First-principles data

Task: estimate the DFT (PBE) result for SnGe2SiO8 (Pmmm, #47) ((001) in-plane biaxial strain of -0.75%).
Answer: longest O–neighbour distance in the first coordination sphere 1.976 Å and lattice strain Δd/d0 of the (001) planes 0.179 %